DFT results

compound; system; theory; remark; log10(equilibrium coverage) of the molecularly adsorbed species at 250 °C, as a fraction of sites and with reactions neglected
a-SiO₂ (4.1 OH/nm²); "dimethylbis(methylcyclopentadienyl)hafnium adsorbed on a full inhibitor layer of bis(dimethylamino)dimethylsilane (bound by SiMe2(NMe2)2 + H* → SiC4H12N* + C2H7N; 2.1 per nm²), cell footprint 1.45 nm², gas pressure set to 10 Pa"; transition-state theory on rev-vdW-DF2//r2SCAN+rVV10; "not checked against measurements; one patch of a glass that a learned potential made; the slab has a lower form; with estimated vibrations"; -7.4